* rhombohedral CrSiS3 (space group No. 148): r2SCAN antiferromagnetic-to-paramagnetic transition temperature 81 K, magnetic transition temperature from mean-field theory (MFT) 155 K, θ_CW -135 K, total magnon bandwidth W_mag 29 meV, maximum spin-wave velocity 9.9 km/s, lowest spin-wave speed c_min 4.4 km/s
* Na2PbP2O7 (space group P-1): r2SCAN electron effective mass m* 1.30 m_e
* tetragonal La2PdAl10 (space group No. 139): r2SCAN formation energy from the elements -0.48 eV/atom
* tetragonal Sr2ZnBi5 (space group No. 107): r2SCAN+rVV10 magnitude of e²qQ/h at the Zn site 15.0 MHz, frequency of the uppermost Zn NQR line 4.50 MHz
* Y8As3S4 (space group C2/m): r2SCAN Fermi-level DOS projected onto Y 4d orbitals (per eV per Y atom) 0.58, Fermi-level DOS projected onto As 4s orbitals (per eV per As atom) 0.003, Fermi-level DOS projected onto As 4p orbitals (per eV per As atom) 0.086, Fermi-level DOS projected onto S 3p orbitals (per eV per S atom) 0.051
* tetragonal CaLaCuAl7 (space group No. 99): r2SCAN formation energy from the elements -0.37 eV/atom
* hexagonal SrPd2Ga3 (space group No. 191): r2SCAN palladium 4d occupation number per atom 9.3, occupied Pd 4d band center relative to the Fermi level -3.30 eV, gallium 4s occupation number per atom 1.1, occupied Ga 4s band center relative to the Fermi level -6.69 eV, gallium 4p occupation number per atom 2.3, occupied Ga 4p band center relative to the Fermi level -3.16 eV
* hexagonal Ba3Rh(CN)3 (space group No. 176): r2SCAN Pugh's ratio B/G 2.40, longitudinal wave velocity 4.23 km/s, v_t 2.19 km/s, average sound speed v_avg 2.45 km/s, Debye temperature (Θ_D) 262 K, glass limit of κ_lat 0.62 W m-1 K-1